First-principles data

1. (0001) surface of β-Si3N4 terminated by F (6.0 nm⁻²) and NH (6.0 nm⁻²), etch step (*N)2SiF2 + COF2(g) → (*N)SiF3 + *N(COF) (COF2 breaking the Si-N back bond; once the site has reacted with 1 HF; the site also has a dative bond to *NH2), 1.50 nm² cell: HSE06-D3(BJ)//r2SCAN+rVV10 (remark: not checked against measurements; other bonds change too) ΔEr for the best of the sites examined (separated reactants to product) -0.19 eV
2. pseudomorphic Cu on bare c-TaN(100): rev-vdW-DF2 (remark: the same calculation in r2SCAN+rVV10 missed its lab check on wetting; includes a change of the substrate itself; a soft, vacancy-free slab, unlike the real crystal) formation energy per atom of monolayer 3 relative to the unstrained bulk metal 0.24 eV
3. aqueous cleavage of the Si-O bond of Si(OSi(OH)3)2(OH)-OSi(OH)3 (a cluster model of SiO2) by H3PO4, 3 further explicit waters, etchant at 1 mol/L, associative path: ωB97M-V/C-PCM//B3LYP-D4 (remark: this method missed its lab check; the change with temperature is unreliable) lg(k/s⁻¹) per bond from Eyring theory at 80 °C and c(etchant) = 1 mol/L 0.4, lg(k/s⁻¹) per bond from Eyring theory at 160 °C and c(etchant) = 1 mol/L 0.2
4. gas-phase dissociative electron attachment e⁻ + Co(C2Me2)(CO)2(NO) → Co(CO)2(NO)⁻ + MeC≡CMe, C2Me2: 2-butyne: r2SCAN-D4//ωB97X-D3(BJ) (remark: not checked against measurements) thermodynamic threshold (T = 0 K) -0.78 eV
5. a Si dangling bond (backed by three O) near the interface of SiO2 on Si0.5Ge0.5(001) strained to Si, 3.6 Å into the amorphous SiO2 from interface 2, total charge 0, reaction: Si-Cl + H2O → Si-OH + HCl: HISS (remark: one path at one site in one model; not checked against measurements) reverse energy barrier 1.46 eV
6. gaseous MoCl5(NMe3), name: pentachloro(trimethylamine)molybdenum: G0W0@ωB97X-D3(BJ)//ωB97X-D3(BJ) (remark: not checked against measurements) binding energy of occupied level 13 counted down from the HOMO, degenerate levels counted once 13.6 eV, binding energy of occupied level 14 counted down from the HOMO, degenerate levels counted once 13.6 eV, binding energy of occupied level 15 counted down from the HOMO, degenerate levels counted once 13.8 eV, binding energy of occupied level 16 counted down from the HOMO, degenerate levels counted once 13.9 eV, binding energy of occupied level 17 counted down from the HOMO, degenerate levels counted once 14.7 eV, binding energy of occupied level 18 counted down from the HOMO, degenerate levels counted once 14.9 eV
7. monoclinic HfO2 in P21/c, Si on Hf's site next to interstitial N, charge +2, spin 1/2, about C1 symmetry, nucleus: O with 1 Si at 1.64 Å and 2 Hf at 2.08 to 2.15 Å, 2.68 Å from the atom with the most spin: DD-PBE0 on HSE06 geometries isotropic part of the ¹⁷O hyperfine tensor -3.76 MHz, axial component of the ¹⁷O hyperfine tensor, (A∥ − A_iso)/2 -2.46 MHz, nuclear quadrupole coupling constant of ¹⁷O -3.29 MHz, net spin within the atom's Voronoi cell 0.013 electrons
8. wurtzite ZnO in P63mc, Cu on Zn's site next to Na on Zn's site, charge 0, spin 1, about Cs symmetry, nucleus: Zn with 4 O at 1.95 to 2.04 Å, 3.23 Å from the atom with the most spin, mean of 2 alike: DD-PBE0 on HSE06 geometries (remark: the isotropic part lacks core polarization) isotropic part of the zinc-67 hyperfine coupling -3.49 MHz, ⁶⁷Zn dipolar hyperfine coupling T (A∥ = a_iso + 2T) -0.52 MHz